First-principles data

The (100) surface of Ir4Ni in I4/m (11.9 Å film) was studied in r2SCAN, where its calculated band gap equals 0.00 eV.